Q: What does LDA give for SnGeO2 [P4/nmm] (+2% uniaxial strain along [100])?
A: The average volume per atom is 14.8 Å^3/atom.

Q: What does HSE06 give for CdSc3C [Pm-3m]?
A: The average volume per atom is 18.9 Å^3/atom.

Task: estimate the PBEsol result for Zr3C2N [I4/mmm].
Answer: average volume per atom 12.4 Å^3/atom

Q: What does r²SCAN give for Ti2AgAl3 intermetallic [Cmmm, orthorhombic] (-0.75% biaxial strain in the (010) plane)?
A: The average volume per atom is 15.9 Å^3/atom.

Q: What does PBEsol give for TiVWCo intermetallic [Imm2, orthorhombic]?
A: The average volume per atom is 13.4 Å^3/atom.

Q: What does LDA give for SnGe3C2 [Cm, monoclinic]?
A: The average volume per atom is 15.7 Å^3/atom.

Q: What does r²SCAN give for the tungsten germanide WGe [P2_13, cubic] (-1.5% uniaxial strain along [111])?
A: The average volume per atom is 15.2 Å^3/atom.

Q: What does r²SCAN give for the yttrium niobium selenide YNbSe4 [C2/c, monoclinic] (+2% biaxial strain in the (010) plane)?
A: The average volume per atom is 25.5 Å^3/atom.